Calculated properties

Crystal, Symmetry, System, Theory, Remark, Result
disordered RuO2 on Ru(0001) with an OH density of 3.8 nm⁻² (ruthenium native-oxide model), -, "reaction O-H* + Hf(NMe2)4 → O-Hf(NMe2)3* + HNMe2 (Hf(NMe2)4 = tetrakis(dimethylamido)hafnium) at a full inhibitor layer of (dimethylamino)trimethylsilane (bound by SiMe3(NMe2) + H* → SiC3H9* + C2H7N; 2.5 per nm²), simulation cell cross-section 1.57 nm²", r2SCAN+rVV10, "not checked against measurements; a surface atom is drawn up, over an unknown barrier; one patch of a glass that a learned potential made; the separated products may be too high", reaction energy from the separated reactants to the separated products -0.05 eV
gas-phase reaction AlCl2(NH2) → AlCl(NH2) + Cl, -, -, CCSD(T)//PBE0-D3(BJ), not checked against measurements, DH_298 (bond dissociation enthalpy) 492.2 kJ/mol
amorphous In-Ga-Zn oxide (In:Ga:Zn = 5:1:3), -, "O atom (neighbours Zn at 1.93 Å (which has 3 O), In at 2.07 Å (4 O), In at 2.10 Å (6 O); 2.83 Å from the defect) at an O vacancy holding one H (charge -1; as H on metal; the missing O was bonded to 3 In and 1 Zn; nearest metals In at 1.9 Å, Zn at 2.3 Å, In at 2.3 Å, In at 2.5 Å and In at 3.7 Å)", r2SCAN meta-GGA, "such values missed their lab check; a learned potential made the glass; it may ionize in a larger cell; metals trap two of the electrons, and in HSE06 such forms are almost never as stable as charge +1; the sign means little, as η is near 1", ¹⁷O quadrupole coupling C_Q (eQV_zz/h) -3.64 MHz; η (EFG) 0.91
the gas-phase dissociative electron attachment e⁻ + SiMeF3 → SiF3⁻ + CH3, -, -, r2SCAN-D4//ωB97X-D3(BJ), not checked against measurements, thermochemical onset at 0 K 1.89 eV
gaseous WOCl4(AsH3)⁻, -, "doublet, anion of: (arsine)tetrachlorooxotungsten", ωB97X-D3(BJ), -, energy of zero-point vibrations 0.894 eV
gas-phase reaction Rh(iPr-amd)(C2H4)2 → Rh(C2H4)2 + iPr-amd, -, "iPr-amd: N,N'-diisopropylacetamidinato", a collision-limit estimate on CCSD(T)//PBE0-D3(BJ), not checked against measurements, log10 of the upper limit to the high-pressure-limit rate constant (s⁻¹) at 200 °C -16.7; log10 of the upper limit to the high-pressure-limit rate constant (s⁻¹) at 300 °C -10.1; log10 of the upper limit to the high-pressure-limit rate constant (s⁻¹) at 400 °C -5.5
"methylated a-SiO2 slab modeling SiOCH, bearing 2.8 Si-CH3 groups and 1.4 OH groups per nm²", -, "reaction C3H9OSi* + H* → C3H10OSi at a full inhibitor layer of (dimethylamino)trimethylsilane (bound by SiMe3(NMe2) + H* → SiC3H9* + C2H7N; 0.7 per nm²), simulation cell cross-section 1.45 nm²", HSE06-D3(BJ)//r2SCAN+rVV10, "r2SCAN+rVV10 missed its lab check on layers' densities and losses; from a constrained structure, not a true saddle; one patch of a glass that a learned potential made; the products lie above the transition state; the saddle may be that of another motion; the slab may have a lower form", activation energy barrier 5.80 eV
an isolated pair of neutral B and Ba atoms, -, "lowest electronic state found, relative to the separate atoms", scalar-relativistic MP2, not checked against measurements, two-body interaction energy at 0.45 Å separation 820.3 eV; two-body interaction energy at 0.5 Å separation 616.9 eV; two-body interaction energy at 0.6 Å separation 359.6 eV; two-body interaction energy at 0.7 Å separation 221.2 eV; two-body interaction energy at 0.8 Å separation 143.6 eV; two-body interaction energy at 0.9 Å separation 96.07 eV
N on O's site in amorphous In-Ga-Zn oxide (In:Ga:Zn = 1:2:1), -, -, r2SCAN meta-GGA, "a learned potential made the glass; not checked against measurements, and a related check on crystals missed; the sites that gave a value needn't be typical", "std. dev. of ΔEr among sites (O vacancy filling, reactant ½N2, charge state 0 to -1, Fermi level at the CB minimum) 0.34 eV; std. dev. of ΔEr among sites (O vacancy filling, reactant ½N2, charge state +2 to -1, Fermi level at the CB minimum) 0.59 eV"
wurtzite zinc oxide, "P63mc, hexagonal", "substitutional sodium impurity at the zinc site next to a substitutional magnesium impurity at the zinc site (Na_Zn–Mg_Zn), in the q = -1 charge state", r2SCAN meta-GGA, -, atoms-in-molecules (AIM) charge of one oxygen atom 1.3 Å from the defect's center -1.39 e; atoms-in-molecules (AIM) charge of one oxygen atom 2.1 Å from the defect's center -1.36 e; average partial charge from Bader analysis of 2 oxygen atoms 2.7 Å away from the defect center -1.29 e; average partial charge from Bader analysis of 2 zinc atoms 2.8 Å away from the defect center 1.26 e; average partial charge from Bader analysis of 2 oxygen atoms 3.1 Å away from the defect center -1.35 e; atoms-in-molecules (AIM) charge of one oxygen atom 3.6 Å from the defect's center -1.29 e
the gas-phase dissociative ionization e⁻ + SiPh(OMe) → SiPh⁺ + OCH3 + 2 e⁻, -, -, ωB97M-V//ωB97X-D3(BJ), not checked against measurements, thermochemical onset at 0 K 11.07 eV
clean Mo(110) surface, -, "reaction SiMe3(NHSiMe3) → hmds* + H* (by N-H scission; SiMe3(NHSiMe3) = hexamethyldisilazane), 1.12 nm² slab cell, gas phase at 10 Pa", transition-state theory on optB88-vdW//r2SCAN+rVV10, r2SCAN+rVV10 missed its lab check on sticking probabilities; assumes that the H is carried off; with estimated vibrations, "base-10 logarithm of the per-site net rate in s⁻¹ at 150 °C, assuming no competing reactions 0.7; base-10 logarithm of the per-site net rate in s⁻¹ at 250 °C, assuming no competing reactions 0.1; base-10 logarithm of the per-site net rate in s⁻¹ at 350 °C, assuming no competing reactions -0.2; base-10 logarithm of the per-site net rate in s⁻¹ at 450 °C, assuming no competing reactions -0.4"
amorphous InGaZnO4, -, "In atom (bonded to 5 O; 2.17 Å from the defect) at an O vacancy (charge 0; the missing O was bonded to 3 In and 1 Ga; nearest metals In at 1.7 Å, In at 2.2 Å, Ga at 2.2 Å, In at 2.3 Å and Ga at 3.5 Å)", r2SCAN meta-GGA, "such values missed their lab check, which had only other elements; a learned potential made the glass; it may ionize in a larger cell", ¹¹⁵In quadrupolar coupling constant C_Q -147 MHz; η (EFG) 0.86
gaseous FeF(CO)4⁺, -, "quintet, cation of: tetracarbonylfluoroiron", ωB97X-D3(BJ), a ground state's spin is unsure, "min. Hirshfeld spin pop., single carbonyl ligand 0.04; max. Hirshfeld spin population per carbonyl ligand 0.05"
decomposition of chemisorbed or physisorbed AlH(CH3)Cl to surface-bound AlH(CH3) and Cl on Al/Ni-terminated NiAl(110), -, -, r2SCAN+rVV10//rev-vdW-DF2, the same calculation in rev-vdW-DF2 missed its lab check, forward activation barrier from the adsorbed reactant 0.50 eV; TS energy vs. gas-phase reactant -1.76 eV
"monoclinic (P21/c) Hf0.5Zr0.5O2 with Al on 6.25% of the cation sites, Y on 6.25% of the cation sites and compensating vacancies on 3.12% of the O sites", -, "stress-free, one quasi-random Hf14Zr14Al2Y2O62 cell", HSE06 on r2SCAN+rVV10 geometries, not checked against measurements, "highest occupied state relative to that of the ferroelectric Pca2_1 phase (anion alignment) 0.08 eV; CBM relative to the polar Pca21 phase's CBM, anion-aligned 0.22 eV"
an extra Mo atom in amorphous GeO2, -, "charge +3, Fermi level at mid-gap, mean over cells' lowest sites", r2SCAN meta-GGA, not checked against measurements; a learned potential made the glass, dissolution energy relative to bulk Mo 0.32 eV; solution energy relative to an isolated Mo atom -5.29 eV
Sc in place of Ga paired with a vacancy of N at the 180° domain wall on (10-10) in wurtzite GaN, -, "the zigzag inversion boundary IDB*, charge +1, defect at (0.333, 0.667, 0) and (0.333, 0.667, -0.5) of the non-polar parent's cell, one defect per 99 Å² of wall, wall moving held flat", LDA on r2SCAN+rVV10 geometries, not checked against measurements, Eb of the pristine domain wall (same wall area) 3.459 eV
m-HfO2(010) between two Mo(110) contacts (5.6 extra O/nm²), -, Mo atom (bonded to 10 Mo at 2.57 to 3.19 Å and 1 Hf at 3.52 Å; in the electrode's outer plane) in a stack, PBEsol ΔSCF on r2SCAN geometries, atoms' shifts narrowly missed their lab check; one small model of the interface, "Mo 3d5/2 binding energy relative to the Fermi level, calibrated to one measured line 227.83 eV; ΔBE (Mo 3d, vs. electrode-interior mean) -0.35 eV; Mo 3d XPS shift (initial-state part, referenced to the average peak position inside the electrode) -0.24 eV; final-state component of the Mo 3d CLS (vs. mean line in the electrode interior) -0.11 eV"
"near-interfacial V_O in an amorphous Al2O3/SiO2 bilayer, both layers amorphous", -, "site in the amorphous SiO2 film, 3.0 Å off interface 2, CN = 2 (Si), electron chemical potential at the a-Al2O3 VBM, with respect to O2 molecules", HISS, one site in one model; not converged with the cell's size; not checked against measurements, formation energy of the +2 charge state 0.01 eV
"antipolar orthorhombic (Pbca) HfO2 with Ce on 12.5% of the cation sites, with the dopants filling adjacent cation planes in turn, normal to the polar phase's c axis", -, "stress-free, Hf28Ce4O64 cell", r2SCAN+rVV10, -, V per cation 33.89 Å³
"CNH2(a) → NH2(a) + C(a) on RuSi(110) (CsCl prototype, Ru/Si termination)", -, -, r2SCAN+rVV10//rev-vdW-DF2, not checked against measurements, ΔE_rxn (species adsorbed separately) 0.35 eV
cubic scandium trialuminide, "Pm-3m, cubic", "substrate-free layer, 0.24 nm thick, parallel to the (111) plane, conduction along [10-1] at 300 K, thickness of 1 atomic plane", r2SCAN meta-GGA, not checked against measurements, "ballistic conductance divided by width (Gb/W) 2.49 G₀/nm; area-specific ballistic conductance G_bal/A 0.819 ×10¹⁵ S/m²; area-normalized ballistic conductance relative to bulk 1.43; bulk-normalized conductivity (CRTA, same τ as bulk) 0.929"
amorphous In-Ga-Zn-O (In:Ga:Zn = 3:2:1), -, "O atom (bonded to 3 In and 1 Ga; 3.29 Å from the defect) at interstitial H (charge -1; as H on metal; nearest metals In at 1.9 Å, In at 1.9 Å, Zn at 2.7 Å, In at 3.2 Å and In at 3.3 Å)", r2SCAN meta-GGA, "not checked against measurements; a learned potential made the glass; usually not the lowest form at this charge; without the cell's charged background, about 0.2 eV higher per unit of positive charge; with the core hole its sign may differ", initial-state O 1s core-level binding energy shift relative to the O average in the defect-free film 0.09 eV; initial-state ΔBE(O 1s) vs. the same atom without the defect 0.01 eV
bond scission of adsorbed CHC(O)CHCC(C)CC that gives CCC(C)CCHC(C)O* and H* on ruthenium (10-11), -, -, optB88-vdW//rev-vdW-DF2, not checked against measurements, ΔE_rxn (species adsorbed separately) -0.12 eV
O vacancy occupied by two H in amorphous In-Ga-Zn oxide with In:Ga:Zn = 4:2:3, -, averaged over sites, DD-PBE0, a learned potential made the glass; not checked against measurements; in r2SCAN it would probably ionise first at some sites, "smallest activation energy for an elementary H jump between metal cations, charge state 0 0.67 eV"
"oxygen interstitial defect in a-In-Ga-O, In/Ga = 1/5", -, "site relaxing to a peroxide at q = 0, d(O–Ga) = 1.89 Å and d(O–In) = 2.19 Å on the first O, d(O–Ga) = 1.92, 1.99 Å on the second", HSE06 (relaxed in HSE06), "a learned potential made the glass; not checked against measurements, and a related check on crystals missed; one site in one model; a lower form of another sort isn't counted", effective U of the defect -0.93 eV
N2H4 adsorbed on clean cubic TaN(100) (distorted), -, "non-dissociative adsorption, θ = 0.65 nm⁻²", RPBE, "the thin slab distorts; the surface is metastable, as it has a lower form", minimum N-Ta distance between adsorbate N and surface Ta 2.43 Å
random bcc Mo0.5Ta0.5 at a shear displacement of b/2 on the (110) plane (b = 1/2[1-11]), -, solute atoms not allowed to segregate, PBEsol on r2SCAN geometries, not checked against measurements, E_GSF 1329 mJ/m²
one W atom on a perfect InSe monolayer without a substrate, -, -, r2SCAN+rVV10, this method missed its lab check, "maximum binding energy over all sites, relative to the free atom (positive = bound) 3.60 eV; penetration transition-state energy vs. free atom -1.06 eV; ΔE at the most stable site vs. bulk W 4.76 eV; transition-state energy for passing through the sheet, relative to bulk W 7.30 eV"
Si(110) slab with H atoms on the remaining surface sites, -, "band of the symmetric Si-H stretch of SiH3 bonded to Ge (one mode per cell) at the reacting site before the step SiH3* → SiH* + H2(g) (at two bonded surface atoms (Ge-SiH3 and Ge-H)), supercell cross-section 1.3 nm²", DFT (PBEsol), not checked against measurements, surface-normal component of the infrared intensity per cell 25 km/mol
4H-silicon carbide, "P63mc, hexagonal", "interstitial iron (Fe_i), net spin moment: 2 μB for charge 0, 1 μB for charge -1", r2SCAN meta-GGA, -, configuration coordinate displacement ΔQ for the 0/-1 transition 1.37 amu^½ Å; peak atomic displacement for the 0/-1 charge-state pair 0.14 Å